{"compound": "Ga2InNAs2", "space_group": "P3m1, No. 156", "method": "PBEsol", "density of states within about 0.4 eV of the Fermi level [states/eV per atom]": 0.157}
{"compound": "CaCu2O3", "space_group": "Pmmn, No. 59", "system": "-1% (001) biaxial strain", "method": "optB86b-vdW", "density of states within about 0.4 eV of the Fermi level [states/eV per atom]": 0.283}
{"compound": "Ti3WAlCo", "space_group": "Amm2, No. 38", "method": "r2SCAN", "density of states within about 0.4 eV of the Fermi level [states/eV per atom]": 0.717, "spin polarisation near the Fermi level [%]": 15.20, "largest spin moment on one atom [μB]": 1.604}
{"compound": "TaNb10", "space_group": "C2/m, No. 12", "system": "P = 15 GPa", "method": "r2SCAN", "density of states within about 0.4 eV of the Fermi level [states/eV per atom]": 1.264}
{"compound": "TiFeN", "space_group": "P4/nmm, No. 129", "system": "spin spiral with a rotation angle of 90°", "method": "AM05", "density of states within about 0.4 eV of the Fermi level [states/eV per atom]": 0.766, "largest spin moment on one atom [μB]": 1.773, "energy relative to the parallel start [meV per Fe atom]": 124.0}
{"compound": "Pd4NiAuIn6", "space_group": "I4/mmm, No. 139", "method": "r2SCAN", "density of states within about 0.4 eV of the Fermi level [states/eV per atom]": 0.295, "shear modulus (Hill average) [GPa]": 28.77, "Young's modulus (Hill average) [GPa]": 80.08, "elastic constant C11 [GPa]": 173.3, "elastic constant C12 [GPa]": 80.09, "elastic constant C13 [GPa]": 113.5}
{"compound": "TlInSn2Bi2", "space_group": "Cm, No. 8", "method": "TM", "remark": "doubtful", "density of states within about 0.4 eV of the Fermi level [states/eV per atom]": 0.486}
{"compound": "Fe2Mn", "space_group": "C2/m", "system": "-1.5% uniaxial strain along [010]", "method": "HSE03", "density of states within about 0.4 eV of the Fermi level [states/eV per atom]": 0.441, "largest spin moment on one atom [μB]": 3.379}
{"compound": "Sr2NiTaO6", "space_group": "Fm-3m, No. 225", "system": "ferromagnetic configuration", "method": "r2SCAN", "density of states within about 0.4 eV of the Fermi level [states/eV per atom]": 0.147, "spin polarisation near the Fermi level [%]": 94.08, "largest spin moment on one atom [μB]": 1.027}
{"compound": "Hf2Nb3MoN6", "space_group": "Amm2, No. 38", "system": "-1% (001) biaxial strain", "method": "r2SCAN", "density of states within about 0.4 eV of the Fermi level [states/eV per atom]": 0.328, "energy relative to the unstrained cell [meV/atom]": 4.575, "mean in-plane stress, positive in tension [GPa]": -6.721}
{"compound": "Ga2CrTeO8", "space_group": "Cmmm, No. 65", "system": "-1.2% (001) biaxial strain", "method": "PBEsol", "density of states within about 0.4 eV of the Fermi level [states/eV per atom]": 0.180, "spin polarisation near the Fermi level [%]": 88.15, "largest spin moment on one atom [μB]": 1.952, "mean in-plane stress, positive in tension [GPa]": -4.431}
{"compound": "TiTa2Mo", "space_group": "Fm-3m, No. 225", "method": "PBEsol", "density of states within about 0.4 eV of the Fermi level [states/eV per atom]": 1.353}
{"compound": "PtSn2Nb2S10", "space_group": "P-3m1, No. 164", "method": "rev-vdW-DF2", "density of states within about 0.4 eV of the Fermi level [states/eV per atom]": 0.275}
{"compound": "C20H20F6O4PS12", "space_group": "P-1, No. 2", "system": "P = 3 GPa", "method": "HSE06+D3(BJ)", "density of states within about 0.4 eV of the Fermi level [states/eV per atom]": 0.051}
{"compound": "Ba3Sc2O7", "space_group": "I4/mmm, No. 139", "method": "SCAN+rVV10", "remark": "doubtful: the average over energy may be far from the value at the Fermi level itself, and can even change the other way", "density of states within about 0.4 eV of the Fermi level [states/eV per atom]": 0.940}
{"compound": "Ba3Ca3CdAu4", "space_group": "Cm", "method": "WC", "density of states within about 0.4 eV of the Fermi level [states/eV per atom]": 0.694}